Q: What does B1WC give for KAlSbH (space group R3m)?
A: The calculated smallest direct gap is 2.785 eV.

Task: estimate the HSEsol result for SrCaS4 (space group P2/c).
Answer: calculated smallest direct gap 3.051 eV, hole mass (harmonic mean over directions) 0.586 m_e, shear modulus (Hill average) 19.17 GPa, Young's modulus (Hill average) 50.76 GPa, Poisson's ratio (Hill average) 0.324 and longitudinal speed of sound in a polycrystal 4.989 km/s

Q: What does PBEsol give for ordered Ge$_{0.25}$Si$_{0.75}$ (space group P3m1) (-1.2% biaxial strain in the (0001) plane)?
A: The calculated smallest direct gap is 0.804 eV.

Task: estimate the DD-PBE0 result for Al$_2$GeTe (space group I$\bar{4}$2d).
Answer: calculated smallest direct gap 1.537 eV

Task: estimate the HSE06 result for ordered Cd$_{0.4}$Zn$_{0.6}$S$_{0.4}$Se$_{0.6}$ (space group Imm2) (-2.25% uniaxial strain along [010]).
Answer: calculated smallest direct gap 2.051 eV

Q: What does r2SCAN+SOC give for Ba3NP (space group P63/mmc)?
A: The calculated smallest direct gap is 1.106 eV.

Q: What does HSE06 give for 4H-SiC?
A: The calculated smallest direct gap is 4.441 eV.
In the lab, SiC (cubic, F-43m) shows a smallest direct gap of 6.0 eV (300 K).

Task: estimate the mBJ result for Ba$_2$SnS$_3$ (space group P$\bar{3}$m1).
Answer: calculated smallest direct gap 2.414 eV

Task: estimate the r2SCAN+SOC result for CsLaSSe (space group R3m).
Answer: calculated smallest direct gap 2.784 eV

Task: estimate the HSE06+D3(BJ) result for As2SnSe5 (space group P1) (on the lattice of Sb2SnSe5).
Answer: calculated smallest direct gap 1.742 eV

Task: estimate the mBJ result for GaBP$_2$ (space group P$\bar{4}$m2) (+1.6% uniaxial strain along [100]).
Answer: calculated smallest direct gap 1.388 eV

Q: What does LDA give for ordered In$_2$Si$_{1.5}$Ge$_{0.5}$O$_7$ (space group Pm)?
A: The calculated smallest direct gap is 2.236 eV.

Q: What does TPSSh give for AgMgRhH$_6$ (space group F$\bar{4}$3m) (on the lattice of NaMgRhH6)?
A: The calculated smallest direct gap is 4.151 eV.

Q: What does PBEsol give for ordered In$_{0.5}$Al$_{0.5}$N (space group P3m1) (at 2.5 GPa)?
A: The calculated smallest direct gap is 0.967 eV.
Experiment gives In0.5Al0.5N (alloy, wurtzite, P63mc) an optical gap of 2.56 eV (film, sputtered on sapphire, degenerate n-type 10^20-10^21 cm-3, Burstein-Moss shifted).

Q: What does GW (G0W0@PBEsol) give for Mg2STe (space group I-42d) (at 1 GPa)?
A: The calculated smallest direct gap is 3.834 eV.

Q: What does PBEsol give for CsPdBr3 (space group C2/m) (+3% biaxial strain in the (100) plane)?
A: The calculated smallest direct gap is 1.263 eV.

Q: What does HSE06 give for ordered K$_{0.5}$Rb$_{1.5}$PtH$_2$ (space group P$\bar{4}$m2)?
A: The calculated smallest direct gap is 2.803 eV.

Task: estimate the HSE06 result for ordered Sc$_{0.25}$Al$_{0.75}$N (space group Amm2) (+2% biaxial strain in the (010) plane, other dimensions held).
Answer: calculated smallest direct gap 4.335 eV

Task: estimate the LC-ωPBE result for NaCdP (space group P4/nmm).
Answer: calculated smallest direct gap 5.592 eV

Q: What does HSE06 give for Pb2CaSnTe4 (space group P2/m)?
A: The calculated smallest direct gap is 0.811 eV.

Q: What does r2SCAN give for BrCs4IO (space group I4mm, #107)?
A: The calculated smallest direct gap is 1.225 eV.

Q: What does rMGGAC give for BaPb$_2$V$_6$O$_{18}$ (space group C2) (+4.5% shear strain between [001] and [010]) (remark: doubtful: the run may have ended in a false, metastable or unconverged electronic or spin state)?
A: The calculated smallest direct gap is 2.770 eV.

Task: estimate the HSE06 result for Sc$_4$TiO$_8$ (space group C2/m).
Answer: calculated smallest direct gap 4.649 eV

Q: What does GW (G0W0@HSE06) give for ordered PbS$_{0.4}$Se$_{0.6}$ (space group I4/mmm) (+1.5% biaxial strain in the (001) plane)?
A: The calculated smallest direct gap is 0.878 eV.